DFT results

Crystal & System & Method & Result \\
\hline
gaseous NiCl2(NHMe2) & name: dichloro(dimethylamine)nickel & ωB97X-D3(BJ) & ZPE 2.686 eV \\
gaseous MoOCl(OEt) & name: chloro(ethoxo)oxomolybdenum & ωB97X-D3(BJ) & ZPE 2.037 eV \\
gaseous Si(OMe)3(OiPr)⁺ & doublet, cation of: isopropoxytrimethoxysilane & ωB97X-D3(BJ) & ZPE 6.174 eV \\
gaseous SOF⁻ & singlet, anion of: fluorooxosulfur & ωB97X-D3(BJ) & ZPE 0.122 eV \\
gaseous AlPhCl⁻ & singlet, anion of: chloro(phenyl)aluminium & ωB97X-D3(BJ) & ZPE 2.488 eV \\
gaseous SnF(OH)3⁺ & doublet, cation of: fluorotrihydroxotin & ωB97X-D3(BJ) & ZPE 1.135 eV; min. harmonic vib. freq. 113 cm⁻¹; highest vibrational frequency in the harmonic approximation 3812 cm⁻¹ \\
gaseous Y(MeCp)⁻ & doublet, anion of: (methylcyclopentadienyl)yttrium & ωB97X-D3(BJ) & ZPE 2.990 eV \\
gaseous RhCp(py) & name: (cyclopentadienyl)(pyridine)rhodium & ωB97X-D3(BJ) & ZPE 4.794 eV \\
gaseous AlH(OiPr)⁻ & singlet, anion of: hydrido(isopropoxo)aluminium & ωB97X-D3(BJ) & ZPE 2.795 eV \\
gaseous C3F8⁺ & doublet, cation of: octafluoropropane & ωB97X-D3(BJ) & ZPE 1.111 eV \\
gaseous GeMe2(NMe2)⁺ & singlet, cation of: (dimethylamido)dimethylgermanium & ωB97X-D3(BJ) & ZPE 4.289 eV \\
gaseous Mo(CO)4(PH3) & name: tetracarbonyl(phosphine)molybdenum & ωB97X-D3(BJ) & ZPE 1.672 eV \\